First-principles data

Crystal & Symmetry & Theory & Remark & Energy of formation [eV per atom] \\
\hline
Zr2TiNi4Si4 & #44 & MACE-MPA-0 (machine-learned potential) & - & -0.8 \\
Mg6ZnGa2 & #189 & HSE06 hybrid DFT & - & -0.1 \\
Ti4ZrSe10 & P-3m1 & r2SCAN+rVV10 & doubtful: it includes the strain energy of another functional's geometry & -1.3 \\
calcium thiosilicate (Ca2SiS4) & #11 & HSE06 hybrid DFT & - & -1.6 \\